Computed values

Compound & Symmetry & Case & Theory & Remark & Result \\
\hline
antifluorite dirubidium telluride & Fm-3m & - & DFT (PBE) & doubtful & hole effective mass (harmonic mean over directions) 2.403 m₀ \\
Zr3SiO8 & P-43m & +1.2% strain applied along the [110] axis & GLLB-SC & - & electron band mass 2.94 m₀ \\